[r2SCAN+rVV10 and HSE06] YbOCl (space group R-3m): optical permittivity ε_opt = 3.36, lattice contribution to the permittivity ε_latt = 3.81, refractive index = 1.83, Δn = 0.092, normal-incidence reflectance below the band gap = 0.087, α_el = 5.76 Å³ per formula unit